Computed values

Calculations on the neutral Va_{Bi} defect in Laves phase Bi2Cs (supercell of 24 atoms, under cesium-rich conditions) with PBEsol (remark: doubtful) yield an E_form of 0.3 eV.
With SCAN, we obtain for the neutral Va_{Se} defect (site 1 of 3) in trigonal ordered CdSe0.75Te0.25 (P3m1, no. 156) (32-atom host supercell, chemical potentials taken from the elemental phases) (remark: doubtful: it includes the strain energy of another functional's geometry) an E_form of 3.2 eV.
With PBEsol, we obtain for the neutral Mo_{Hf} defect in hexagonal HfMoN2 (P-6m2, no. 187) (32-atom host supercell, chemical potentials taken from the elemental phases) (remark: doubtful) an E_form of 3.1 eV.
Calculations on the neutral Va_{Ge} defect (site 2 of 6) in trigonal Ge6Si5Sn (P3m1, no. 156) (48-atom host supercell, chemical potentials taken from the elemental phases) with r2SCAN (remark: doubtful: a label or description may not fit the structure that was computed) yield an E_form of 1.4 eV.
Calculations on a neutral W vacancy in TiWSi4 (F222) (36-atom cell, from the pure elements) with PET-MAD-S 1.6 (machine-learned potential) yield an E_form of 2.9 eV.
Calculations on the neutral Va_{Pd} defect in orthorhombic Br4CsKPd (Pmmm, no. 47) (28-atom host supercell, chemical potentials taken from the elemental phases) with PBE yield an E_form of 2.6 eV.
Calculations on the neutral Nb_{Ta} defect in rhombohedral ordered LiTa0.5Nb0.5O3 (R3, no. 146) (40-atom host supercell, chemical potentials taken from the elemental phases) with LDA (remark: doubtful: it includes the strain energy of another functional's geometry) yield an E_form of 0.5 eV.
With PBEsol, we obtain for the neutral Va_{Y} defect in B2 AuY (supercell of 32 atoms, under gold-rich conditions) an E_form of 0.4 eV.